r2SCAN predicts that Ge₅Si₄Sn [No. 82] (ε_[100] = +1%, uniaxial) (remark: doubtful) has a mean electron effective mass of 0.26 electron masses.